DFT results

Task: estimate the r²SCAN result for a single nickel impurity atom in stannite Cu$_2$HgSnSe$_4$ in I$\bar{4}$2m, #121 (remark: it replaces Hg; with a chemical potential of -0.16 eV for the replaced atom).
Answer: enthalpy of dissolution of the solute from its elemental form 0.05 eV

Q: What does r²SCAN give for the (011) face of calcium diazide (Ca(N$_3$)$_2$) in Fddd, #70 (N-terminated, with N, N and Ca beneath)?
A: The surface energy γ is 0.24 J/m².

Task: estimate the r2SCAN+rVV10 with HSE06 band edges result for an In vacancy defect (VIn) in ZnIn$_2$TeSe$_3$ in P1, #1 (Wyckoff site 1a, (x, y, z) = (0.49, 0.52, 0.0), atomic chemical potentials minimizing the defect formation energy) (remark: further charges may be stable).
Answer: formation energy with the Fermi level at midgap 2.56 eV

Q: What does r²SCAN give for the (011) surface of orthorhombic LaGaO3 in Pnma (ending in half a plane of O over half a plane of Ga, half a plane of O and LaO, from the bulk band edges)?
A: The electron affinity is 2.46 eV.

Q: What does r2SCAN with HSE06 band edges give for Al on Be's site in ZnBeSi2N4 in I-4?
A: The donor level (+/0) above E$_v$ is 4.71 eV and the donor level (+/0) below E$_c$ is 0.07 eV.

Task: estimate the HSE06 result for the Ge(SeO$_3$)$_2$(010) surface in P2$_1$/c, #14 (O-terminated, with O, Se, O and Ge beneath, from the bulk band edges).
Answer: electron affinity 4.56 eV

Q: What does r²SCAN give for the marcasite-type ruthenium ditelluride(110) surface (Te-terminated, with Te and 2 Ru beneath)?
A: The isotropic surface stress f (tensile positive) is 1.2 N/m.

Q: What does r²SCAN give for the Hf$_3$TaC$_4$(0001) surface in R$\bar{3}$m, #166 (C-terminated, with Ta beneath)?
A: The E$_{vac}$ − E$_F$ is 7.03 eV.

Task: estimate the r²SCAN result for the (100) surface of CePdSb2 in P4/nmm (ending in CePdSb2 over CePdSb2).
Answer: isotropic surface stress f (tensile positive) 0.8 N/m

Q: What does RPA+ on r2SCAN's orbitals give for Ge diffusing interstitially in zinc telluride (ZnTe) (zinc-blende, neutral) (remark: The lowest form's or the saddle's largest moves, in the smaller cell and then in HSE06, add up to over 0.8 Å, so HSE06's value is less sure; this method missed its lab check)?
A: The ΔE$_m$ for three-dimensional migration is 0.45 eV.

Task: estimate the r2SCAN with HSE06 band edges result for Ga-site Mg (MgGa) in Ag$_2$InGaS$_4$ in I$\bar{4}$, #82 (growth conditions most conducive to defect formation).
Answer: formation energy with the Fermi level at midgap 0.42 eV

Task: estimate the r2SCAN with HSE06 band edges result for an Y-on-Co antisite (YCo) in YCo$_3$O$_6$ in C2/m, #12 (4h position, fractional coordinates 0, 0.17, 0.5) (remark: further charges may be stable).
Answer: number of unpaired electrons in the 0 charge state 0.00, number of unpaired electrons in the -1 charge state 1 and number of unpaired electrons in the -2 charge state 2

Q: What does r²SCAN give for the (331) surface of La2Fe2O7 in Fd-3m (ending in 2 O over O, LaFe3, O, 2 O, 2 O and La3FeO2)?
A: The E$_{vac}$ − E$_F$ is 4.60 eV.

Task: estimate the r2SCAN with HSE06 band edges result for Hf-site Al (AlHf) in Ba$_3$Hf$_2$O$_7$ in I4/mmm, #139 (remark: further charges may be stable).
Answer: emission linewidth at room temperature for electron capture by the 0 charge state 0.61 eV

Task: estimate the r2SCAN with HSE06 band edges result for P-site S (SP) in Au$_3$SnP$_7$ in P2$_1$/m, #11 (Wyckoff position 4f (0.28, 0.09, 0.2)).
Answer: donor level (+/0) above E$_v$ 0.46 eV and donor level (+/0) below E$_c$ 0.01 eV

Task: estimate the r2SCAN with HSE06 band edges result for an O vacancy defect (VO) in yttrium orthoscandate (YScO$_3$) in Ibca, #73 (at (0.12, 0.11, 0.16), Wyckoff 16f) (remark: further charges may be stable).
Answer: PL FWHM (300 K, hole capture, initial charge +1) 0.66 eV

Task: estimate the r²SCAN result for the (0001) surface of Mg9Si5 in P63/m (ending in half a plane of Si over Mg3Si).
Answer: mean surface excess energy per unit area 0.99 J/m² and mean direction-averaged surface stress (tensile positive) -0.2 N/m

Task: estimate the DD-RSH-CAM result for H in an interstitial position (H$_{\mathrm{i}}$) in Y$_3$GaS$_6$ in Cmc2$_1$, #36.
Answer: transition level (+/−) above E$_v$ 2.12 eV and transition level (+/−) below E$_c$ 1.42 eV

Task: estimate the r²SCAN result for a substitutionally disordered alloy of Cr$_{0.5}$Mo$_{0.5}$ in Im$\bar{3}$m, #229.
Answer: mean separation between nearest-neighbor chromium atoms 2.64 Å, avg. NN spacing (Cr–Mo) 2.65 Å and mean separation between nearest-neighbor molybdenum atoms 2.66 Å

Q: What does HSE06 give for Cl migration by the interstitial mechanism in Y2O3 (bixbyite, charge +1) (remark: this method missed its lab check)?
A: The ΔE$_m$ for three-dimensional migration is 1.69 eV.

Task: estimate the HSE06 result for the AgMg$_2$InSe$_4$(001) surface in I$\bar{4}$2m, #121 (terminated by half a layer of Mg, with 2 Se beneath, from the bulk band edges).
Answer: ionization potential 7.36 eV

Q: What does r²SCAN give for the Mg$_2$Au$_3$Al(110) surface in Cmmm, #65 (terminated by half a layer of Au, with Mg, Au and Al beneath)?
A: The surface energy γ is 1.04 J/m².

Q: What does r2SCAN+U+rVV10 give for the (110) face of chromium(V) fluoride (CrF$_5$) in Pbcm, #57 (F-terminated, with 2 F beneath)?
A: The outward relaxation of surface F atoms relative to the slab center is 0.01 Å.

Task: estimate the r2SCAN with HSE06 band edges result for a N-on-Ga antisite (NGa) in InGa$_7$N$_8$ in Cm, #8 (4b (0.34, 0.25, 0.17)) (remark: further charges may be stable).
Answer: number of unpaired electrons in the +2 charge state 0.00, number of unpaired electrons in the +1 charge state 1, number of unpaired electrons in the 0 charge state 0.00 and number of unpaired electrons in the -1 charge state 1

Task: estimate the r²SCAN result for the (110) face of aluminium antimonate (AlSbO$_4$) in I4$_1$md, #109 (terminated by 2 O, with AlSb beneath).
Answer: outward relaxation of surface O atoms relative to the slab center 0.11 Å

Task: estimate the r²SCAN result for a neutral Ta vacancy defect (VTa) in M-yttrium orthotantalate in C2/c, #15 (under tantalum-rich conditions).
Answer: E$_f$ 14.49 eV

Q: What does r2SCAN with HSE06 band edges give for Be on Si's site in Cu2BeSiSe4 in I-42m (in the growth that favours it most) (remark: further charges may be stable)?
A: The formation energy with the Fermi level at midgap is 0.38 eV.

Task: estimate the r²SCAN result for a self-trapped electron in GaAlP2 in R3m (remark: no self-trapped carrier was found).
Answer: stabilisation energy of the self-trapped state 0.00 eV

Task: estimate the HSE06 result for Pr on K's site in K3MnCrO8 in R3m (site 3a at 0 0 0) (remark: further charges may be stable; 4f levels left out).
Answer: double donor level (2+/+) above E$_v$ 0.63 eV and double donor level (2+/+) below E$_c$ 1.42 eV

Task: estimate the r2SCAN with HSE06 band edges result for O vacancy in P2O5 in Fdd2 (site 16b at 0.08 0.31 0.02, in the growth that favours it most) (remark: further charges may be stable).
Answer: E$_{form}$ at the VBM (q = +2) -4.23 eV, E$_{form}$ at the VBM (q = +1) -1.80 eV and E$_{form}$ at the VBM (q = 0) 0.33 eV

Task: estimate the r²SCAN result for NbMnP in Pnma.
Answer: formation energy from the elements -0.86 eV/atom

Task: estimate the r2SCAN with HSE06 band edges result for a Si vacancy defect (VSi) in SrMg$_3$SiN$_4$ in I4$_1$/a, #88.
Answer: ZPL energy for electron capture by the -1 charge state 1.90 eV, reorganisation energy λ for electron capture by a centre of charge -1 0.59 eV, mean phonon energy E$_{ph}$ for capture of an electron by the -1 charge state 51 meV, lower-bound Huang-Rhys factor for capture of an electron by the defect with charge -1 11.5, classical electron capture barrier ΔE$_b$ (initial charge -1) 0.72 eV and PL band maximum ħω_max for radiative capture of a CBM electron in charge state -1 1.30 eV